Simulation summary

Compound & Space group & Case & Method & Remark & Result \\
\hline
Cs$_{2}$LaAgI$_{6}$ & P$\bar{3}$m1 & - & DSH & - & calculated E$_{g}$^dir 4.796 eV \\
NbRuCu & P6$_{3}$/mmc & - & hybrid DFT (HSE06) & without LO-TO splitting & highest Γ-point phonon frequency 265 cm^-1 \\
PtRh$_{3}$ & Pm$\bar{3}$m & - & HSE12s & - & V/N 13.8 Å3/atom \\
ordered LiHgP$_{0.5}$Sb$_{0.5}$ & R3m & on the lattice of Li2Cd2PSb & DFT (PBEsol) & - & electronic density of states near the Fermi level (within about 0.2 eV) 0.091 states/eV per atom \\
Ca$_{2}$La$_{4}$Mn$_{2}$ON & I4/mmm & - & DFT (r2SCAN) & - & calculated band gap 0.00 eV \\
ordered In$_{0.75}$Al$_{0.25}$P & I$\bar{4}$2m & -2.4% biaxial strain in the (100) plane & PET-OMAD-S (machine-learned potential) & - & V/N 23.5 Å3/atom \\
Ba$_{2}$LaSbO$_{6}$ & Fm$\bar{3}$m & - & hybrid DFT (HSE06) & - & calculated band gap 5.91 eV \\
Mg$_{2}$Zn$_{3}$Al & R$\bar{3}$m & - & vdW-DF & - & electronic density of states near the Fermi level (within about 0.4 eV) 0.314 states/eV per atom \\